Simulation summary

Rh(cyclo[CCHCHCHCH])(CO)<sub>2</sub>* on the Rh(111) surface | optB88-vdW//rev-vdW-DF2 (remark: the same calculation in rev-vdW-DF2 missed its lab check; a ligand is bound by another atom than usual) | formation energy (against Rh(s), CH4(g), H2O(g) and H2(g)) 6.60 eV
hydroxylated m-HfO<sub>2</sub>(001) (7.6 bridging OH/nm²) after adsorption of 3.8 HF/nm², simulation cell with a 1.05 nm² cross-section parallel to the surface | r2SCAN+rVV10 | mean Bader charge (added H bonded to 1 O) 0.62 e | mean H-O bond length (added H bonded to 1 O) 0.964 Å
Pt<sub>5</sub>AlP (space group #123), cell and coordinates from the r²SCAN meta-GGA | LAK | mean Fermi velocity 7.57 ×10⁵ m/s
reaction 3 Rh(CH2CHCH2)(CO)2(g) + 4 SiH3CH3(g) → Rh3Si4(s) + 13/3 CH3CHCH2(g) + 6 CO(g) + 13/2 H2(g) | ωB97M(2) with measured sublimation enthalpies and rev-vdW-DF2's formation energy of the solid (remark: the same calculation in ωB97M-V missed its lab check) | reaction enthalpy at 298 K -2.34 eV
gas-phase dissociative electron attachment e⁻ + HfMeF3 → HfF3⁻ + CH3 | r2SCAN-D4//ωB97X-D3(BJ) (remark: not checked against measurements) | thermochemical threshold energy at 0 K 2.22 eV
Si<sub>0.5</sub>Ge<sub>0.5</sub>(100)-(2×1):H (1 H per dimer atom), reaction Ge-H* + Si2H6 → Ge-SiH3* + SiH4, 10 Pa gas pressure, 1.22 nm² cell | transition-state theory on ωB97M-V//r2SCAN+rVV10 (remark: r2SCAN+rVV10 missed its lab check on sticking probabilities; one random arrangement of the alloy; with estimated vibrations) | log10 of the rate constant of the reaction from the adsorbed state in s⁻¹ (250 °C) -11.8
GaN (space group P63mc), slip by 1/3[-1-123] on (11-22), between atomic planes 1.02 Å apart | r2SCAN (remark: not checked against measurements) | unstable stacking fault energy (also relaxed sideways) 3246 mJ/m² | fraction of the slip at the energy's maximum (also relaxed sideways) 0.73
P42/nmc tetragonal Hf<sub>0.5</sub>Zr<sub>0.5</sub>O<sub>2</sub> containing 12.5% scandium and 12.5% niobium on the metal sites, zero pressure, one Hf<sub>12</sub>Zr<sub>12</sub>Sc<sub>4</sub>Nb<sub>4</sub>O<sub>64</sub> SQS | r2SCAN (remark: the same calculation in r2SCAN+rVV10 missed its lab check) | energy relative to the polar Pca21 phase 40.6 meV per formula unit
gaseous Si(NH3)⁻, quartet, in loosely held pieces, anion of: amminesilicon | ωB97X-D3(BJ) | Si-N distance 3.837 Å
AlI3 adsorbed on Al/Ir-terminated IrAl(110) | r2SCAN+rVV10//rev-vdW-DF2 (remark: the same calculation in rev-vdW-DF2 missed its lab check) | adsorption energy (negative if bound) -3.60 eV | formation energy (against Al(s), HI(g) and H2(g)) -6.44 eV
the reaction AlH3(N(CH3)3)* → AlH3* + N(CH3)3* on Ir(111) precovered with 11.6 F per nm², 1.03 nm² cell | harmonic transition-state theory on RPBE//rev-vdW-DF2 (remark: only an estimate, as no saddle converged; may be too fast, as any rise to the separated fragments isn't counted) | log10 of the reaction probability per collision from the gas (300 °C, if the layer doesn't block it) 0.0
Mg-for-Si substitution at the (112)[1-10] symmetric tilt grain boundary in MoSi<sub>2</sub> with the C11b structure, solute coverage of one atom per 0.82 nm² | PBEsol (remark: not checked against measurements; the solute relaxes over 1 Å off that site) | segregation energy from a substitutional site in bulk MoSi2 (negative if bound) (most stable site) -0.63 eV
bare AlN (10-10) substrate, F atom (in F3Si; bonded to Si, and to Al of the surface) of reacted SiF4 (split into F3Si (on Al and N) and F (on Al)), at a coverage of 1.08/nm² | PBEsol ΔSCF on r2SCAN+rVV10 geometries (remark: not checked against measurements; other products may be lower) | core-level F 1s binding-energy shift (relative to F bonded to Si in gaseous SiF4) -1.68 eV
Sn-for-Ga substitution with extra F near the interface of a-SiO<sub>2</sub> capping a-InGaZnO<sub>4</sub> (model 2), at a depth of 2.5 Å in amorphous InGaZnO<sub>4</sub> from interface 1 | HSE06 (remark: one site in one model; its depth differs with its charge) | net spin moment (charge state +2) 0.00 μB
a-SiO<sub>2</sub> slab with 4.1 surface OH per nm², inhibitor layer of (diethylamino)trimethylsilane (bound by SiMe3(NEt2) + H* → SiC3H9* + C4H11N), cell footprint 1.45 nm² | optB88-vdW//r2SCAN+rVV10 (remark: r2SCAN+rVV10 missed its lab check on layers' densities and losses; one patch of a glass that a learned potential made; the slab has a lower form) | reaction energy per added molecule (from 0 to 0.7 per nm²) -1.14 eV | reaction energy per added molecule (from 0.7 to 1.4 per nm²) -1.20 eV | reaction energy per added molecule (from 1.4 to 2.1 per nm²) -0.90 eV | reaction energy per added molecule (from 2.1 to 2.8 per nm²) -0.81 eV | reaction energy per added molecule (from 2.8 to 3.4 per nm²) -0.54 eV
amorphous InGaZnO_x (In/Ga/Zn molar ratio 3/1/2), In atom (bonded to 6 O; to 5 O without the defect; 3.35 Å from the defect) at an O vacancy (charge +2; the missing O was bonded to 2 In and 1 Zn; nearest metals Zn at 2.0 Å, In at 2.3 Å, In at 2.6 Å, Ga at 3.2 Å and Zn at 3.3 Å) | r2SCAN (remark: not checked against measurements; a learned potential made the glass; without the cell's charged background, about 0.2 eV higher per unit of positive charge; with the core hole its sign may differ) | initial-state In 1s binding-energy shift (relative to its element's mean in the defect-free film) -0.07 eV | initial-state In 1s binding-energy shift (relative to the same atom without the defect) -0.02 eV
gas-phase dissociative ionization e⁻ + BMe(OMe) → B(OMe) + CH3⁺ + 2 e⁻ | PBE0-D3(BJ)//ωB97X-D3(BJ) (remark: not checked against measurements) | thermochemical threshold energy at 0 K 12.61 eV
silicon dangling bond with two Si neighbors and one O neighbor, near the interface of a HfO<sub>2</sub>/SiO<sub>2</sub> bilayer on Si(001), 0.5 Å into the Si from interface 4, the lower (001) face of Si against SiO2, total charge 0, reaction: Si-H + H2S → Si-SH + H2 | HISS (remark: one path at one site in one model; the products have a lower arrangement; not checked against measurements) | reverse barrier 1.18 eV | reaction energy (final less initial state) 0.61 eV
TaSi<sub>2</sub> (space group #180), Pt substituting for Ta (Pt<sub>Ta</sub>) | RPBE (remark: not checked against measurements) | formation energy relative to that of Pt's most stable site (extreme Ta-rich limit, where a native defect costs no energy) 3.33 eV | formation energy relative to that of Pt's most stable site (extreme Si-rich limit, where a native defect costs no energy) 0.00 eV | formation energy relative to that of Pt's most stable site (chemical potentials midway between their two extremes) 0.52 eV
intermediate in the aqueous cleavage of the Y-O bond of Y(OH)2(H2O)-OSi(OH)3 (a cluster model of a silicate of Y) by HCl, 3 further explicit waters, etchant at 1 mol/L, its parts already together, a path on which the metal first binds the new group; at this point: with the bond whole and a new group other than water on the metal | ωB97M-V/SMD//B3LYP-D4 | Y-O Wiberg bond order (bond to the leaving group) 0.55 | intrinsic atomic orbital charge on the central Y 1.33 e | intrinsic atomic orbital charge on the leaving O -1.00 e | Y-Cl Wiberg bond order (new bond) 0.68
bare m-ZrO<sub>2</sub>(-111) surface, ordered monolayer of the thiol C8H18S (R-SH → RS* + H*, R = octyl, H* on a surface anion), 2.25 molecules per square nanometre, with 1 in the computational cell | optB88-vdW on rev-vdW-DF2 geometries (remark: not checked against measurements) | reaction energy per molecule (from the uncoated surface and the gas, negative if favourable) -2.36 eV
the reactant complex of the gas-phase reaction MoOF4 + Si(OCH3)(OSiH3)3 → MoO(CH3O)F3 + SiF(OSiH3)3, singlet; second reactant: a molecular model of a methoxy group; surface modeled: silica | ωB97M-V//ωB97X-D3(BJ) (remark: not checked against measurements) | enthalpy at 298 K relative to the separated reactants -79.2 kJ/mol
Si(100)-(2×1), with one H on each dimer atom, one impact of a neutral 25 eV Ar atom, incident along the normal, on a line that passes 0.35 Å from H 1.4 Å above the top and 0.28 Å from Si at the top, slab at 0 K, depths below the host's highest atom, negative above it | r2SCAN molecular dynamics (remark: one trajectory, not a mean) | kinetic energy of the slab (at 34.7 fs) 8.84 eV | kinetic energy of the slab (at 56.9 fs) 10.42 eV | kinetic energy of the slab (at 116.4 fs) 4.64 eV | kinetic energy of the slab (at 182.6 fs) 5.78 eV | kinetic energy of the slab (at 291.3 fs) 5.55 eV | kinetic energy of the slab (at 353.5 fs) 5.69 eV
InGaZnO4 (space group P2/m), Co on Ga's site, Ga and Zn ordered in rows, charge +1, spin 3/2, about Cs symmetry, nucleus: Zn with 4 O at 1.97 to 2.01 Å, 3.36 Å from the atom with the most spin, mean of 2 alike | PBEsol on HSE06 geometries (remark: the ground state is unsure; the isotropic part lacks core polarization) | isotropic ⁶⁷Zn hyperfine coupling a 1.94 MHz | axial ⁶⁷Zn hyperfine coupling b (A∥ = a + 2b) 0.66 MHz